{"compound": "gas-phase ion-pair formation e⁻ + SnMe(SiH3) → SnMe⁺ + SiH3⁻ + e⁻", "method": "r²SCAN-D4//ωB97X-D3(BJ)", "remark": "not checked against measurements", "thermochemical threshold at 0 K [eV]": 7.65}
{"compound": "Br atom elimination from SeO₂Br₂ upon gas-phase electron capture to leave the SeO₂Br⁻ anion", "method": "ωB97M-V//ωB97X-D3(BJ)", "remark": "not checked against measurements", "thermochemical threshold at 0 K [eV]": -3.13}
{"compound": "gas-phase dissociative ionization e⁻ + InMe2(SiMe3) → InMe(SiMe3) + CH3⁺ + 2 e⁻", "method": "PBE0-D3(BJ)//ωB97X-D3(BJ)", "remark": "not checked against measurements", "thermochemical threshold at 0 K [eV]": 12.54}
{"compound": "F-atom loss on electron ionization of gaseous SbO₂F (products: SbO₂⁺ + F + 2 e⁻)", "method": "r²SCAN-D4//ωB97X-D3(BJ)", "remark": "not checked against measurements; a ground state's spin is unsure", "thermochemical threshold at 0 K [eV]": 13.69}
{"compound": "dissociative ionization of gaseous IrCl₂(NH₂) into IrCl(NH₂) + Cl⁺ + 2 e⁻ by electron impact", "method": "r²SCAN-D4//ωB97X-D3(BJ)", "remark": "not checked against measurements; includes a large, rough spin-orbit shift; a ground state's spin is unsure", "thermochemical threshold at 0 K [eV]": 16.31}
{"compound": "the gas-phase dissociative electron attachment e⁻ + SiO2 → SiO + O⁻", "method": "B2GP-PLYP-D3(BJ)//ωB97X-D3(BJ)", "remark": "not checked against measurements", "thermochemical threshold at 0 K [eV]": 2.99}
{"compound": "gas-phase dissociative ionization e⁻ + CoCp(CO)(N2) → Co(CO)(N2)⁺ + Cp + 2 e⁻", "method": "r²SCAN-D4//ωB97X-D3(BJ)", "remark": "not checked against measurements; a ground state's spin is unsure", "thermochemical threshold at 0 K [eV]": 10.54}
{"compound": "gas-phase dipolar dissociation e⁻ + AsCl → As⁺ + Cl⁻ + e⁻", "method": "CCSD(T)//ωB97X-D3(BJ)", "remark": "not checked against measurements; an atom's spin-orbit lowering may be too small", "thermochemical threshold at 0 K [eV]": 9.25}
{"compound": "gas-phase dissociative electron attachment e⁻ + Si(NMe2)(OMe)2 → Si(OMe)2 + NMe2⁻", "method": "r²SCAN-D4//ωB97X-D3(BJ)", "remark": "not checked against measurements", "thermochemical threshold at 0 K [eV]": 1.60}
{"compound": "gas-phase DEA pathway from Zr(SiH₃)Cl₃ to the fragment anion SiH₃⁻ and its neutral counterpart ZrCl₃", "method": "B2GP-PLYP-D3(BJ)//ωB97X-D3(BJ)", "remark": "not checked against measurements", "thermochemical threshold at 0 K [eV]": 1.17}
{"compound": "the gas-phase dissociative electron attachment e⁻ + RhH(OAc)2 → RhH(OAc) + OAc⁻", "method": "r²SCAN-D4//ωB97X-D3(BJ)", "remark": "not checked against measurements", "thermochemical threshold at 0 K [eV]": 1.21}
{"compound": "the gas-phase ion-pair formation e⁻ + TiF3(OH) → TiF2(OH)⁺ + F⁻ + e⁻", "method": "r²SCAN-D4//ωB97X-D3(BJ)", "remark": "not checked against measurements", "thermochemical threshold at 0 K [eV]": 11.06}